Within r²SCAN, SnGeS3Se (space group C2/m) is found to have a Debye temperature (elastic) of 307.4 K.

Cs<sub>3</sub>HF<sub>2</sub> (space group Immm) was studied in PBEsol, where its Debye temperature (elastic) equals 164.1 K.

Within MACE-MPA-0 (machine-learned potential), SrCa<sub>2</sub>PbO (space group P4/mmm) is found to have a Debye temperature (elastic) of 298.6 K.

ordered Cd<sub>0.25</sub>Hg<sub>0.75</sub>Se (space group P-43m) was studied in PBE, where its Debye temperature (elastic) equals 151.2 K.

Within PET-OMAD-S (machine-learned potential), Ga4PSb3 (space group Amm2) is found to have a Debye temperature (elastic) of 259.3 K.

Within PBE, ordered TaAs<sub>0.5</sub>P<sub>0.5</sub> (space group Imm2) is found to have a Debye temperature (elastic) of 391.7 K.

Within PBE+D3(BJ), Li<sub>2</sub>HgI<sub>4</sub> (space group P-42m) is found to have a Debye temperature (elastic) of 112.2 K.

Within GFN1-xTB (tight binding), ordered Si<sub>0.5</sub>Ge<sub>0.5</sub>C (space group P-4m2) is found to have a Debye temperature (elastic) of 768.2 K.

SrPbMgMoO6 (space group I-4) was studied in CHGNet 0.3.0 (machine-learned potential), where its Debye temperature (elastic) equals 331.4 K.

NbW (space group Pm-3m) was studied in PET-MAD-S 1.6 (machine-learned potential), where its Debye temperature (elastic) equals 268.2 K.

Within PET-MAD-S 1.6 (machine-learned potential), Ba<sub>2</sub>YScSe<sub>5</sub> (space group Cmc2<sub>1</sub>) is found to have a Debye temperature (elastic) of 230.1 K.

Li<sub>2</sub>Ag<sub>2</sub>Cl<sub>3</sub>Br (space group R3m) was studied in PBEsol, where its Debye temperature (elastic) equals 198.5 K.

WPN (space group P3m1) was studied in PBEsol, where its Debye temperature (elastic) equals 546.9 K.

La<sub>2</sub>AuZn (space group P4/mmm) was studied in PBE, where its Debye temperature (elastic) equals 177.4 K.

Y2TaNbO8 (space group P-1) was studied in MACE-MPA-0 (machine-learned potential), where its Debye temperature (elastic) equals 517.1 K.

Within PBE, ScIn<sub>2</sub>GaO<sub>6</sub> (space group R3) is found to have a Debye temperature (elastic) of 480.5 K.

MgPb2Br6 (space group P-31m) was studied in PBEsol, where its Debye temperature (elastic) equals 153.2 K.

NaLiNb<sub>2</sub>O<sub>6</sub> (space group R3) was studied in r²SCAN, where its Debye temperature (elastic) equals 450.5 K.

Within PBEsol, Cd4SO3 (space group Pm-3m) is found to have a Debye temperature (elastic) of 337.7 K.

Within PET-OMAD-S+D3(BJ) (machine-learned potential), Mg<sub>5</sub>ZnAl<sub>4</sub>N<sub>8</sub> (space group P1) is found to have a Debye temperature (elastic) of 718.8 K.

BaSrHfTiO<sub>6</sub> (space group Pmm2) was studied in SevenNet-0 (machine-learned potential), where its Debye temperature (elastic) equals 484.3 K.

Within MACE-MPA-0 (machine-learned potential), RbSn<sub>4</sub>P<sub>3</sub>O<sub>12</sub> (space group F-43c) is found to have a Debye temperature (elastic) of 240.3 K.

Within PET-OMat-S (machine-learned potential), L10 PdAu (space group P4/mmm) is found to have a Debye temperature (elastic) of 179.1 K.

ordered In<sub>0.4</sub>Ga<sub>0.6</sub>Sb (space group Imm2) was studied in MACE-MPA-0 (machine-learned potential), where its Debye temperature (elastic) equals 211.4 K.

Within PET-OMAD-S+D3(BJ) (machine-learned potential), ordered Al<sub>0.5</sub>In<sub>0.5</sub>Sb (space group P-4m2) is found to have a Debye temperature (elastic) of 225.3 K.

Within MACE-MPA-0 (machine-learned potential), La<sub>2</sub>YScO<sub>6</sub> (space group Pm) is found to have a Debye temperature (elastic) of 347.9 K.

YInScAlN<sub>4</sub> (space group P2/m) was studied in PBE, where its Debye temperature (elastic) equals 602.1 K.

Within PBEsol, RbNa3F4 (space group Pm-3m) is found to have a Debye temperature (elastic) of 354.2 K.

Within GFN1-xTB (tight binding), SnSiGe2 (space group P-4m2) is found to have a Debye temperature (elastic) of 269.7 K.

ScInO<sub>3</sub> (space group C2/m) was studied in MACE-MPA-0 (machine-learned potential), where its Debye temperature (elastic) equals 422.8 K.

Within PBEsol, Hf<sub>2</sub>ZrSnO<sub>8</sub> (space group P1) is found to have a Debye temperature (elastic) of 477.6 K.

MgGe<sub>2</sub>O<sub>5</sub> (space group P-1) was studied in rigid-ion Morse (force field), where its Debye temperature (elastic) equals 536.5 K.